Calculated properties

Ag$_{2}$HgS$_{3}$SeSn (Cm, no. 8), -1% [010] uniaxial strain | r²SCAN+SOC | average volume per atom 25.3 Å^3/atom
Br$_{3}$InLi$_{2}$ (P$\bar{4}$m2, no. 115), P = 4 GPa | PBEsol | average volume per atom 23.0 Å^3/atom
BrH$_{4}$ILi$_{2}$O$_{2}$ (Pmm2, no. 25), -1% [001] uniaxial strain | GW (G0W0@r²SCAN) | computed minimum direct band gap 6.580 eV
AuCo$_{2}$Fe$_{2}$Ti (Imm2, no. 44), under biaxial strain of +1% in the (001) plane | MVS (remark: doubtful) | DOS near E$_{F}$ (about ±0.2 eV) 0.623 states/eV per atom | spin polarization ratio near the Fermi energy -33.23 % | largest single-site spin moment (m$_{max}$) 2.811 μB